* amorphous SiO2 after drying, with exposed, strained Si and a free OH coverage of 1.4 per nm², reaction HfCl4 → HfCl3* + Cl* (opening one of the surface's Si-O bonds), 1.45 nm² of surface per supercell: r2SCAN+rVV10 (remark: one patch of a glass that a learned potential made; the slab has a lower form) Hf–O separation at the saddle point for the bond that forms 1.95 Å, Cl–Si separation at the saddle point for the bond that forms 2.91 Å, dTS(Hf–Cl) of the bond cleaved in the reaction 2.45 Å, dTS(O–Si) of the bond cleaved in the reaction 3.19 Å, lower bound on ν_imag of the transition state 162 1/cm, zero-point correction to the TS energy referenced to the separated reactants 0.00 eV